DFT results

- Fe$_2$Co$_3$Si (P-3m1): r2SCAN net spin moment 1.82 μB per atom
- BeCr$_2$O$_4$ (beryllium chromite) (Fd-3m): r2SCAN maximum local magnetic moment 2.33 Bohr magnetons, net magnetization 0.00 T, energy of the lowest non-ferromagnetic order relative to the ferromagnetic state -165 meV per magnetic atom; vs measured: BeCr2O4 (Pnma): ordered moment 1.55 μB (for Cr, 4.2 K, Cr I site)
- CoSn$_2$O$_2$F$_3$ (P2$_1$/c): r²SCAN+U+rVV10 calculated minimum vertical gap between the valence and conduction bands 2.30 eV
- MnCrO$_2$ (I-42d): r²SCAN+U mass per unit volume 4.79 g/cc, energy above the convex hull of competing phases 343 meV per atom
- BiSbS (P-3m1): r²SCAN+rVV10 heat of formation -0.22 eV per atom
- CuV3O8 (P-1): HSE06 calculated E$_{gap}$ 2.41 eV
- La4GdO7 (R-3m): r2SCAN shear modulus 38 GPa, E-modulus 103 GPa
- Ni2ZnAs2 (Pnnm): r²SCAN+rVV10 volume per atom 14.4 Å3/atom
- Bi2PdHfSe6 (P4/mmm): r²SCAN+rVV10 net spin moment 0.00 μB per atom
- Au2IrO3 (P2): r2SCAN (remark: the magnetic order is undecided) maximum local magnetic moment 0.18 Bohr magnetons, net magnetization 0.00 T, absolute DOS spin polarization at E$_F$ 0.00 %, energy of the lowest non-ferromagnetic order relative to the ferromagnetic state -2 meV per magnetic atom
- Ag2CdGeTe4 (I-4): r²SCAN+rVV10 shear modulus 14 GPa, E-modulus 37 GPa
- ScZrMn$_3$Ga (P6$_3$mc): r2SCAN B$_0$ 83 GPa
- Cu$_3$AlTe$_4$ (I-42m): BEEF-vdW mass per unit volume 5.48 g/cc, electronic DOS g(E$_F$) 0.73 per eV per atom
- NiMnSc$_2$O$_6$ (R3): r²SCAN+U mass per unit volume 4.74 g/cc, energy above the convex hull of competing phases 42 meV per atom
- Fe$_3$GaO$_6$ (R3): HSE06 heat of formation -1.78 eV per atom
- Hf$_2$CuSi$_3$ (P2$_1$/m): r2SCAN mass per unit volume 9.24 g/cc, energy above the convex hull of competing phases 99 meV per atom, cohesive energy E$_c$ 5.62 eV per atom, electronic DOS g(E$_F$) 0.31 per eV per atom
- Fe$_2$Ni$_3$Si$_3$ (Cmcm), double counting: fixed, bands: r2scan, kelvin: 600: r²SCAN+DMFT at 600 K with a fixed double counting, paramagnetic DMFT bandgap E$_g$ in the PM phase 0.0 eV, largest persistent on-site moment along one axis in the paramagnetic DMFT solution 1.07 Bohr magnetons, largest equal-time local moment ⟨m_z²⟩^(1/2) from dynamical mean-field theory (DMFT) 1.94 Bohr magnetons
- Hf6AlP2 (I4/mcm): r²SCAN+rVV10 calculated E$_{gap}$ 0.00 eV
- AlTiTaN4 (Pmma): r2SCAN net spin moment 0.00 μB per atom
- BiGaZrO$_5$ (C2): r²SCAN+rVV10 mass per unit volume 7.32 g/cc, cohesive energy E$_c$ 5.72 eV per atom
- Ni2In2O5 (P-1): r²SCAN+U volume per atom 11.7 Å3/atom
- PbMnO$_3$ (lead manganite) (R-3c): r²SCAN+U+rVV10 mass per unit volume 9.00 g/cc, electronic DOS g(E$_F$) 0.306 per eV per atom
- Sc$_2$MoO$_5$ (C2/c): r2SCAN volume per atom 11.4 Å3/atom
- Ba2CuTaTe5 (#6): r2SCAN heat of formation -1.06 eV per atom
- TaW$_2$N$_5$ (P3): r2SCAN volume per atom 11.1 Å3/atom
- Sc8CrCo15 (R-3m), no spin: r2SCAN volume per atom 13.1 Å3/atom
- B$_6$S (R-3m): r²SCAN+rVV10 B$_0$ 196 GPa
- Mn$_2$AlC (R-3m): r2SCAN mass per unit volume 5.47 g/cc, energy above the convex hull of competing phases 21 meV per atom, cohesive energy E$_c$ 4.60 eV per atom, electronic DOS g(E$_F$) 0.23 per eV per atom
- CaPbO$_3$ (calcium metaplumbate) (Pnma): r²SCAN+rVV10 B$_0$ 134 GPa
- rhombohedral antimony, (01-12) surface: r²SCAN+D4 surface energy γ 0.41 J/m2
- NbCu4 (I4/m): r2SCAN heat of formation 0.12 eV per atom
- Fe$_4$S$_3$ (Pmma): r²SCAN+rVV10 heat of formation -0.42 eV per atom